First-principles data

With HSE06 on r2SCAN geometries, we obtain for the recoil ejection of HfBr from the surface of amorphous HfO<sub>2</sub> with 6.7 OH per nm², then with OH replaced by Br at 1.7 per nm² (HfBr recoiling as a unit along the outward normal, bound to the surface by 5 Hf–O bonds, its Hf initially 2.58 Å below the uppermost atom, 1.19 nm² supercell at 0 K) (remark: not checked against measurements; a learned potential made the glass) an energy cost of removing a neutral HfBr group with both fragment and surface held rigid of 19.97 eV.